Simulation summary

According to r2SCAN on r2SCAN+rVV10 geometries, a surface Ru atom (bonded to H and 9 Ru, and to Cl of the adsorbate; 0.1 Å above the adsorbate-free surface's top heavy atom) beside the adsorbed product of the step SiH2Cl* → SiH2* + Cl* (earlier: SiH2Cl2 dissociates at its bond to Cl) on bare Ru(0001) (coverage 0.99 per nm²) (remark: two H had left the Si atom beforehand, which the equation doesn't show; the product may have lower forms) has a Bader charge of Ru (ground state) of 0.15 e and a Bader charge of Ru (with the core hole, counting its charge) of -0.15 e.

According to HSE06-D3(BJ)//r2SCAN+rVV10, the reaction Al* + F* + SiH4(g) → AlH* + SiH3F(g) at a top Al atom (originally bonded to 2 O and 2 F) on amorphous Al2O3 with 7.2 F per nm² (1.11 nm² cell) (remark: not checked against measurements; one patch of a glass that a learned potential made; the surface is metastable, as it has a lower form) has a reaction energy of the ligand's uptake of 0.63 eV.

At the PW6B95-D3(BJ)//ωB97X-D3(BJ) level, gaseous Co(NH2NH)(acac) (acac: acetylacetonate) (remark: a ground state's spin is unsure) shows an energy of the doublet relative to the quartet of -0.2 kJ/mol.

According to HSE06 hybrid DFT, N substituting for O neighboring Li substituting for Zn in indium gallium zinc oxide InGaZnO4 (P2/m, no. 10) (Ga and Zn ordered in rows, charge +3, spin 1/2, on the O site with 2 Ga and 2 Zn at a mean 1.99 Å, about C1 symmetry, nucleus: O with 1 N at 1.38 Å and 2 Ga at 2.00 to 2.11 Å, 1.38 Å from the atom with the most spin) has a principal ¹⁷O hyperfine value (smallest in size) of 6.57 MHz, a principal ¹⁷O hyperfine value (middle in size) of 10.1 MHz, a principal ¹⁷O hyperfine value (largest in size) of -52.0 MHz and a core-polarization part of the isotropic ¹⁷O hyperfine coupling of 14.3 MHz.

According to r2SCAN on PBEsol geometries, antisite disorder in ruthenium silicide Ru2Si (Pnma, no. 62) (long-range order parameter S = 0.74, with 1 fully ordered and 0 fully disordered) has a density of states at the Fermi level of 0.62 states/(eV atom) and an energy above the perfect crystal of 0.109 eV/atom.

According to rev-vdW-DF2, the transfer of one hydrogen atom from AlH(CH3)2* to the surface, leaving Al(CH3)2*, on Al/Ni-terminated NiAl(110) at an initial coverage of 12.8 Al* per nm² (in-plane cell area 0.94 nm²) (remark: this method puts whole depositions too far uphill; an adsorbed state may be short-lived) has a reaction energy (each species adsorbed separately) of 0.24 eV.

At the RPBE//r2SCAN+rVV10 level, the reaction Si-H* + AlCl3 → Si-AlCl2* + HCl (ligand exchange on a hydrogen-ended surface) on hydrogen-terminated Si(111) surface with one H atom bonded to each topmost Si (in-plane supercell area of 1.15 nm²) (remark: not checked against measurements) shows an adsorption energy before reaction (negative if bound) of 0.02 eV, a reaction energy (from the separated reactants to the separated products) of 1.17 eV, a reaction energy (from the separated reactants to the adsorbed products, before desorption) of 1.14 eV and a desorption energy of the gaseous product of 0.03 eV.

According to HSE06-D3(BJ)//r2SCAN+rVV10, the reaction O-H* + MoCl5 → O-MoCl4* + HCl at a full inhibitor layer of butylphosphonic acid (bound by BuPO3H2 + OH* → PC4H10O3* + H2O; 4.7 per nm²), less one molecule per cell, on amorphous Ta2O5 surface with an OH density of 4.7 nm⁻² (A = 1.27 nm² per cell) (remark: not checked against measurements; from a constrained structure, not a true saddle; one patch of a glass that a learned potential made; the reference layer relaxed to a lower form; the slab has a lower form) has a transition-state energy (relative to the separated reactants) of 1.18 eV, an activation barrier (from the adsorbed state) of 2.49 eV and a shift of the transition-state energy by the inhibitor (inhibited less uninhibited surface, each at its best site) of 3.63 eV.

According to transition-state theory on r2SCAN+rVV10, the reaction N-H* + Ru(EtCp)2 → N-Ru(EtCp)* + EtCpH (Ru(EtCp)2 = bis(ethylcyclopentadienyl)ruthenium) at a full inhibitor layer of benzotriazole (bound by benzotriazole + NH2* → C6H4N3* + NH3; 3.4 per nm²), less one molecule per cell, on amorphous Si3N4 with 4.3 NH2 and 4.3 NH per nm² (1.16 nm² cell, gas at 10 Pa) (remark: not checked against measurements; its edge-sharing tetrahedra may be unusually reactive; one patch of a glass that a learned potential made; the slab has a lower form; with estimated vibrations) has a log10 of the net rate per site in s⁻¹, ignoring competing reactions (150 °C) of -23.8, a log10 of the net rate per site in s⁻¹, ignoring competing reactions (250 °C) of -19.6 and a log10 of the net rate per site in s⁻¹, ignoring competing reactions (350 °C) of -16.6.

According to r2SCAN + spin-orbit coupling + Boltzmann transport with a constant mean free path, Sc4Ir7Si6 (Im-3m) (r2SCAN structure) (remark: not checked against measurements) has a transverse orbital magnetoresistance Δρ/ρ (averaged over three axes, with field times mean free path at 100 T nm) of 0.45 %, a transverse orbital magnetoresistance Δρ/ρ (averaged over three axes, with field times mean free path at 1000 T nm) of 20 %, a longitudinal orbital magnetoresistance Δρ/ρ (averaged over three axes, with field times mean free path at 100 T nm) of 0.33 % and a longitudinal orbital magnetoresistance Δρ/ρ (averaged over three axes, with field times mean free path at 1000 T nm) of 13 %.

At the r2SCAN+rVV10 level, nitrogen substituting for selenium in a free-standing 2H Janus WSSe single layer (remark: not checked against measurements) shows a formation energy when neutral (from N2 gas and solid Se) of 0.99 eV.

According to r2SCAN-D4//ωB97X-D3(BJ), cleavage of the Ir(CO)2–CO bond in gas-phase Ir(CO)3 (remark: not checked against measurements) has a bond dissociation energy at 0 K of 1.82 eV.

At the HSE06+rVV10 on r2SCAN+rVV10 geometries level, Au single atom on pristine 1H-phase MoS2 monolayer, free-standing (remark: not checked against measurements) shows a barrier to pass through the sheet from where it lands of 5.64 eV.

At the CCSD(T)//ωB97X-D3(BJ) level, Cl⁻ formation from gaseous RuF2Cl2 by electron-induced ion-pair dissociation, leaving RuF2Cl⁺ (remark: not checked against measurements; some of this molecule's thresholds have a large triples correction; a ground state's spin is unsure) shows a thermochemical threshold energy at 0 K of 8.85 eV.

According to r2SCAN+rVV10//rev-vdW-DF2, breakdown of Al(CH3)Br already adsorbed on tungsten (110) into AlBr* and CH3* (remark: the same calculation in rev-vdW-DF2 missed its lab check; a bond is so stretched that an adsorbate may be little more than its pieces; the barrier may be far too high, as the path may not begin at the reactant's lowest pose; no saddle, as the path falls straight to the products) has an energy of the proposed path's top above the adsorbed reactant of 0.44 eV.

According to RPBE//rev-vdW-DF2, a (210)-oriented surface of Pd-Al compound PdAl (P213, no. 198) (outer planes as cut: AlPd/Pd/Al/Al at depths of 0.0/0.2/0.3/0.4 Å) (remark: not checked against measurements) has a surface energy of 1.3 J/m².